DFT results

Formula, Symmetry, System, lab value, Functional, Remark, Result
LiHfRhSi (lithium hafnium rhodium silicide), F4̄3m, -, -, TM, doubtful, hole conductivity effective mass (directional harmonic mean) 0.915 m_0
MgHgS₂ (magnesium mercury sulfide), P4̄m2, -, -, AK13, -, computed minimum direct energy gap 2.353 eV
Cd4SiGeO8, F-43m, on the lattice of Zn4SiGeO8, -, r²SCAN, -, mean NN distance 1.780 Å; Cd-site bond length averaged over the 6 nearest neighbours 2.148 Å
Zn₃CdSe₄ (zinc cadmium selenide), P4̄3m, -, -, PET-OMAD-S+D3(BJ) (machine-learned potential), -, alloy formation enthalpy from the F4̄3m parent compounds ZnSe and CdSe 10.92 meV/atom
Ba2RuTlO6, Fm-3m, -, -, r²SCAN, not the ground state, net magnetic moment μ 0.30 Bohr magnetons per atom
ZnSe, P3m1, -, ZnSe (F-43m): static permittivity = 9.1 (unclamped), GGA-PBEsol, doubtful, static dielectric constant ε0 10.2
Sc₃TiIn₄ intermetallic, I4/mmm, -, -, SevenNet-l3i5 (machine-learned potential), -, cell volume per atom 21.9 Å3/atom
TaCoGe (tantalum cobalt germanide), P4/nmm, -, -, r²SCAN, -, cell volume per atom 14.0 Å3/atom